| compound | space group | functional | result | measured |
|---|---|---|---|---|
| 2H-MoS2 | - | r2SCAN+rVV10 | shear modulus 39.5 GPa; E-modulus 96.5 GPa | Young's modulus = 200 GPa (bulk, approximate) |
| orthorhombic CsCuTe4 | No. 19 | r2SCAN+rVV10 | energy released on O2 uptake 3.60 eV per molecule; first-step O2 uptake by mass 10.2 % | - |